[HSE06 on r2SCAN geometries] a-InGaZnO4 (cooling rate 3 K/ps), interstitial H (charge 0; as H on metal; nearest metals Zn at 1.7 Å, Ga at 2.2 Å, Ga at 2.7 Å, In at 2.9 Å and Zn at 3.2 Å) (remark: not checked against measurements; a learned potential made the glass; this form is never the stable one in HSE06): rms EPR linewidth ΔB_rms (whole pattern, In, Ga and H hyperfine structure) = 16.7 mT, overall ESR hyperfine broadening from In, Ga and H nuclei (standard deviation σ, single dominant nucleus excluded) = 6.4 mT, spin participation number divided by the number of atoms in the cell (N ≈ 170) = 0.032